Computed values

Within r²SCAN, a Ga atom (with a share of the trapped electrons; neighbours O at 1.84, 1.90 and 1.93 Å; nearest metal Zn at 2.34 Å; 1.7 Å from the defect) at an O vacancy (charge 0; the missing O was bonded to 2 Ga and 3 Zn; nearest metals Zn at 1.7 Å, Ga at 1.7 Å, Ga at 2.3 Å, Zn at 2.4 Å and Zn at 2.5 Å) in amorphous InGaZnO4 of low density (5.53 g/cm³) (remark: a learned potential made the glass) is found to have a sphere-projected s population difference for the same atom (defective minus defect-free) of 0.07.